First-principles data

rVV10 run on ScGe2GaSe5 (P3m1) finished: volume = 24 Å^3/atom